DFT results

1. PbCdTe2O6 (Pm): PBE calculated lowest direct bandgap 1.781 eV
2. CoNiSi2Bi2 (#160): PBEsol N(E) within ~0.2 eV of EF 0.524 states/eV per atom
3. ordered Sc0.5Al0.5N (#123): LDA volume 9.7 Å³/atom
4. CuAlTi2O6 (#146), under biaxial strain of -1.5% in the (0001) plane: r2SCAN frequency of the lowest Γ-point optical mode (negative values denote imaginary frequencies) 96.55 cm-1